CsCdBiBr₆ (cesium cadmium bismuth bromide) [No. 149] / PET-OMAD-S (machine-learned potential) / elastic stiffness coefficient c44: 4.83 GPa / isotropic Poisson ratio (VRH): 0.336 / longitudinal wave velocity of the polycrystalline aggregate: 2.089 km/s / S-wave velocity of the polycrystalline material: 1.037 km/s / elastic-constant Debye temperature TD: 100.9 K
BaMnAl6 [P4/mmm] / MACE-MPA-0 (machine-learned potential) / elastic stiffness coefficient c44: 28.24 GPa / isotropic Poisson ratio (VRH): 0.284 / longitudinal wave velocity of the polycrystalline aggregate: 5.539 km/s / S-wave velocity of the polycrystalline material: 3.042 km/s / elastic-constant Debye temperature TD: 367.2 K
Rh-Ni compound Rh₃Ni₅ [No. 119] / r²SCAN (remark: doubtful) / elastic stiffness coefficient c44: 142.6 GPa / isotropic Poisson ratio (VRH): 0.297 / longitudinal wave velocity of the polycrystalline aggregate: 5.909 km/s / S-wave velocity of the polycrystalline material: 3.176 km/s / elastic-constant Debye temperature TD: 460.8 K
carbon diselenide (CSe₂) [No. 136], at 1.5 gigapascals / PET-MAD-S 1.6+D3(BJ) (machine-learned potential) / elastic stiffness coefficient c44: 5.98 GPa / isotropic Poisson ratio (VRH): 0.357
In7Bi3As2Sb2 [R3m] / PET-MAD-S 1.6 (machine-learned potential) / elastic stiffness coefficient c44: 18.24 GPa / isotropic Poisson ratio (VRH): 0.292 / longitudinal wave velocity of the polycrystalline aggregate: 3.309 km/s / S-wave velocity of the polycrystalline material: 1.792 km/s / elastic-constant Debye temperature TD: 183.1 K
Mg-Rh-Cd-Ag compound Mg₄RhCd₂Ag [No. 166] / SevenNet-0 (machine-learned potential) / elastic stiffness coefficient c44: 7.32 GPa / isotropic Poisson ratio (VRH): 0.438 / longitudinal wave velocity of the polycrystalline aggregate: 3.522 km/s / S-wave velocity of the polycrystalline material: 1.169 km/s / elastic-constant Debye temperature TD: 148.9 K
NaBaVF6 [P312] / GGA-PBEsol / elastic stiffness coefficient c44: 31.78 GPa / largest single-site spin moment (m_max): 1.797 Bohr magnetons / isotropic Poisson ratio (VRH): 0.340 / longitudinal wave velocity of the polycrystalline aggregate: 4.545 km/s / S-wave velocity of the polycrystalline material: 2.239 km/s / elastic-constant Debye temperature TD: 294.7 K
UFe₄C₄ (uranium iron carbide) [No. 87] / r²SCAN (remark: doubtful: the cell is unstable against strain in DFT) / elastic stiffness coefficient c44: 117.5 GPa / isotropic Poisson ratio (VRH): 0.302 / longitudinal wave velocity of the polycrystalline aggregate: 5.976 km/s / S-wave velocity of the polycrystalline material: 3.180 km/s / elastic-constant Debye temperature TD: 486.5 K
Cr₄AgZnS₈ (chromium silver zinc sulfide) [No. 216] / GGA-PBEsol / elastic stiffness coefficient c44: 34.27 GPa / largest single-site spin moment (m_max): 2.632 Bohr magnetons / isotropic Poisson ratio (VRH): 0.361 / longitudinal wave velocity of the polycrystalline aggregate: 5.635 km/s / S-wave velocity of the polycrystalline material: 2.626 km/s / elastic-constant Debye temperature TD: 339.2 K
Pt₅PbGe (platinum lead germanide) [No. 123] / PET-OMAD-S (machine-learned potential) / elastic stiffness coefficient c44: 46.38 GPa / isotropic Poisson ratio (VRH): 0.382 / longitudinal wave velocity of the polycrystalline aggregate: 3.774 km/s / S-wave velocity of the polycrystalline material: 1.647 km/s / elastic-constant Debye temperature TD: 217.0 K
PtCu8 [I4/mmm] / PET-OMat-S (machine-learned potential) / elastic stiffness coefficient c44: 76.66 GPa / isotropic Poisson ratio (VRH): 0.349 / longitudinal wave velocity of the polycrystalline aggregate: 4.577 km/s / S-wave velocity of the polycrystalline material: 2.206 km/s / elastic-constant Debye temperature TD: 319.9 K
ordered FeSn₀.₈Si₀.₂ [No. 123] / PET-OMat-S (machine-learned potential) / elastic stiffness coefficient c44: 27.46 GPa / isotropic Poisson ratio (VRH): 0.351 / longitudinal wave velocity of the polycrystalline aggregate: 4.244 km/s / S-wave velocity of the polycrystalline material: 2.036 km/s / elastic-constant Debye temperature TD: 279.1 K
Mn-Fe-In compound Mn₂Fe₅In [No. 139], with the lattice vectors of Mn₂Fe₅Al / r²SCAN (remark: doubtful) / elastic stiffness coefficient c44: 134.0 GPa / isotropic Poisson ratio (VRH): 0.322 / longitudinal wave velocity of the polycrystalline aggregate: 6.086 km/s / S-wave velocity of the polycrystalline material: 3.121 km/s / elastic-constant Debye temperature TD: 457.3 K
La-Ni-Ga compound LaNi₂Ga [No. 194] / SevenNet-l3i5 (machine-learned potential) / elastic stiffness coefficient c44: 20.96 GPa / isotropic Poisson ratio (VRH): 0.352 / longitudinal wave velocity of the polycrystalline aggregate: 4.135 km/s / S-wave velocity of the polycrystalline material: 1.977 km/s / elastic-constant Debye temperature TD: 251.0 K
GdAgO₂ (gadolinium silver oxide) [No. 166] / SevenNet-l3i5 (machine-learned potential) / elastic stiffness coefficient c44: 9.77 GPa / isotropic Poisson ratio (VRH): 0.381
Hg₃S₂Se [No. 160] / GGA-PBEsol / elastic stiffness coefficient c44: 12.73 GPa / isotropic Poisson ratio (VRH): 0.378 / longitudinal wave velocity of the polycrystalline aggregate: 3.135 km/s / S-wave velocity of the polycrystalline material: 1.387 km/s / elastic-constant Debye temperature TD: 156.3 K